1. Mo(CH3)Cl3 adsorbed on Mo(110): rev-vdW-DF2 (remark: a bond is so stretched that an adsorbate may be little more than its pieces) shortest molybdenum-molybdenum bond from adsorbate to surface 2.50 Å, shortest adsorbate-to-substrate C–Mo bond distance 2.38 Å, shortest adsorbate-to-substrate H–Mo bond distance 2.06 Å, shortest adsorbate-to-substrate Cl–Mo bond distance 2.52 Å, r(Mo–C) within the adsorbate 2.17 Å, largest C-H bond length inside the adsorbate 1.15 Å
2. Mo(NtBu)2(NMe2)2 adsorbed on bare β-Mo2N(001), molecular adsorbate, areal density 0.69 nm⁻²: r2SCAN+rVV10 (remark: the surface is metastable, as it has a lower form) shortest bond from adsorbate Mo to surface Mo 2.90 Å, shortest N(adsorbate)-Mo(surface) bond length 2.02 Å, maximum change in Mo–N bond length upon adsorption 0.276 Å, maximum change in C–N bond length upon adsorption 0.038 Å, maximum change in C–H bond length upon adsorption 0.017 Å